Calculations on Sn2Ge3Si3 (space group Cm) (+1.6% uniaxial strain along [001]) with DFT-LDA yield an average volume per atom of 24.4 Å^3/atom. Calculations on Ir3LaGe2 (space group P6/mmm) with r2SCAN+rVV10 yield an electronic density of states near the Fermi level (within about 0.2 eV) of 0.304 states/eV per atom. With DFT (PBEsol), we obtain for zinc-blende gallium(III) antimonide ((110) in-plane biaxial strain of +1.5%, no out-of-plane cell relaxation) a wavenumber of the lowest-lying optical phonon at the Brillouin zone centre (negative if imaginary) of 217.0 cm-1. Calculations on AlMn2SmAs (space group I4mm) with SevenNet-0 (machine-learned potential) yield an elastic stiffness constant C44 of 36.70 GPa and a Voigt-Reuss-Hill Poisson ratio ν_VRH of 0.355. With DFT (PBEsol), we obtain for Ag3Cu3Sn2 (space group Pm) (-1.5% biaxial strain in the (001) plane) an average volume per atom of 15.9 Å^3/atom. With DFT-LDA, we obtain for Ga8Te2Se3S3 (space group P3m1) a directionally averaged hole effective mass (harmonic mean) of 0.250 m0. Calculations on HfPtS2Se2 (space group P3m1) with r2SCAN+D3(BJ) (remark: doubtful: the result may have an error that comes from the set-up or the analysis) yield a conduction-band effective mass of 0.57 m0. With PET-OMAD-S (machine-learned potential), we obtain for Sn3Si (space group P-4m2) (ε_[110] = +0.8%, uniaxial) an average volume per atom of 30.7 Å^3/atom. With PBEsol+D3(BJ), we obtain for SnGeO4 (space group Cmmm) (+2% equibiaxial strain in (001)) a wavenumber of the lowest-lying optical phonon at the Brillouin zone centre (negative if imaginary) of 69.25 cm-1. With PW91, we obtain for Co3Pd (space group P-6m2) an electronic density of states near the Fermi level (within about 0.2 eV) of 1.023 states/eV per atom, a mean carrier speed at the Fermi energy of 2.895 10⁵ m/s, a spin polarization around the Fermi energy of -69.47 % and a largest on-site spin moment of 1.834 μB. With PET-MAD-S 1.6 (machine-learned potential), we obtain for Al8P3As5 (space group Cm) (Cm order with 54% unlike pairs) an energy difference ΔE with respect to the Cm arrangement having 46% dissimilar-atom pairs of -1.500 meV/atom. In the lab, ZnS (F-43m) shows a band gap of 3.7 eV (zinc blende). Calculations on zinc-blende ZnS (space group F-43m) with HSE06@PBE yield a theoretical minimum vertical band gap of 3.147 eV. Calculations on Hg6Mo (space group Fm-3m) with DFT (PBEsol) yield an a of 8.473 Å, a D_calc of 14.19 g cm⁻³ and a ⟨d_NN⟩ of 2.996 Å. When AlP (F-43m) is measured, the smallest direct gap is 3.63 eV (zincblende, 4 K, optical). With HSE06@PBE, we obtain for zinc-blende aluminum monophosphide a theoretical minimum vertical band gap of 4.290 eV. Calculations on GeSiN2 (space group P3m1) with MACE-MPA-0+D3(BJ) (machine-learned potential) yield an elastic stiffness constant C11 of 255.0 GPa, an elastic stiffness constant C12 of 87.97 GPa, an elastic stiffness constant C13 of 18.16 GPa, an elastic stiffness constant C33 of 65.30 GPa and an elastic stiffness constant C44 of -7.09 GPa. Calculations on AlGaSb2 (space group R3m) with DFT (PBEsol) (remark: doubtful: the gap is so narrow that the bands may be crossed or inverted) yield a theoretical minimum vertical band gap of 0.118 eV. With DFT (r2SCAN), we obtain for Sn2Ba3 (space group P43212) a theoretical energy band gap of 0.74 eV. With DFT (r2SCAN), we obtain for Ni3RuGeSi3 (space group R3) a ΔH_f of -0.41 eV/atom. Calculations on RbFe4SbO7 (space group P63mc) with PBE+U yield a net magnetic moment μ of 0.00 μ_B/atom. With DFT (r2SCAN), we obtain for ScNbO4 (space group Cmmm) a conduction-band effective mass of 0.87 m0. With r2SCAN+D4, we obtain for In3Sb2As (space group C222) (remark: doubtful: it includes the strain energy of another functional's geometry) a ΔH_f of -0.25 eV/atom. With DFT (r2SCAN), we obtain for HgCdSe2 (space group P-4m2) (-0.5% equibiaxial strain in (001)) a ΔE vs. the undeformed cell of 0.219 meV/atom and an average in-plane stress (σ_xx + σ_yy)/2 (tensile > 0) of -0.203 GPa. With MACE-MPA-0+D3(BJ) (machine-learned potential), we obtain for AlInPSb (space group R3m) (ε_[11-20] = -1%, uniaxial) an average volume per atom of 26.9 Å^3/atom. Calculations on TaWC (space group P3m1) with PET-OMat-S (machine-learned potential) yield a G_H of 126.4 GPa, an aggregate Young's modulus Y (VRH) of 327.9 GPa, an elastic stiffness constant C11 of 446.9 GPa, an elastic stiffness constant C12 of 144.9 GPa, an elastic stiffness constant C13 of 196.0 GPa and an elastic stiffness constant C33 of 460.9 GPa.